gas-phase abstraction Ir(acac)3 + CH3 → Ir(CH3C(O)CHC(CH2)O)(acac)2 + CH4, acac: acetylacetonate by r2SCAN-D4//ωB97X-D3(BJ) (remark: the same calculation in ωB97M-V missed its lab check on activation energies) => doublet TS enthalpy relative to isolated reactants (T = 298 K) 19.6 kJ/mol
the gas-phase reaction Mo(cyclo[CH2CHCHCHCHCHCH])(CO)2 + Si(NH2)(OSiH3)3 → MoH(NHSi(OSiH3)3)(cyclo[CH2CHCHCHCHCHCH])(CO)2, second reactant: a molecular model of an amino group on oxide; surface modeled: silicon oxynitride by PBE0-D3(BJ)//ωB97X-D3(BJ) (remark: not checked against measurements) => activation enthalpy ΔH‡ at 298 K for the singlet pathway from isolated reactants -1.4 kJ/mol
protolytic elimination of HF from SiCl₃F + HCl to form SiCl₄ in the gas phase by ωB97M-V//ωB97X-D3(BJ) (remark: this method missed its lab check on activation energies) => activation enthalpy ΔH‡ at 298 K for the singlet pathway from isolated reactants 171.5 kJ/mol
protolytic elimination of HF from Nb(NH₂)F₄ + NH₃ to form Nb(NH₂)₂F₃ in the gas phase by PBE0-D3(BJ)//ωB97X-D3(BJ) (remark: the same calculation in ωB97M-V missed its lab check on activation energies; the saddle lies below the separated products) => activation enthalpy ΔH‡ at 298 K for the singlet pathway from isolated reactants 49.6 kJ/mol
gas-phase protolysis MgCp2 + HCOOH → Mg(HCOO)Cp + CpH by ωB97M-V//ωB97X-D3(BJ) (remark: this method missed its lab check on activation energies) => activation enthalpy ΔH‡ at 298 K for the singlet pathway from isolated reactants -18.4 kJ/mol
insertion channel of the gas-phase SiF₂ + GeH₄ reaction leading to GeH₃SiHF₂ by CCSD(T)//ωB97X-D3(BJ) (remark: the same calculation in ωB97M-V missed its lab check on activation energies; its basis overbinds saddles with such heavy atoms, so the barrier is probably too low) => activation enthalpy ΔH‡ at 298 K for the singlet pathway from isolated reactants 132.7 kJ/mol
protolytic elimination of HBr from MoO₂Br₂ + CH₃CH₂OH to form MoO₂(CH₃CH₂O)Br in the gas phase by r2SCAN-D4//ωB97X-D3(BJ) (remark: the same calculation in ωB97M-V missed its lab check on activation energies) => activation enthalpy ΔH‡ at 298 K for the singlet pathway from isolated reactants 14.6 kJ/mol
the gas-phase protolysis B(CH3)3 + CH3CH2OH → B(CH3)2(OCH2CH3) + CH4 by r2SCAN-D4//ωB97X-D3(BJ) (remark: the same calculation in ωB97M-V missed its lab check on activation energies) => activation enthalpy ΔH‡ at 298 K for the singlet pathway from isolated reactants 62.7 kJ/mol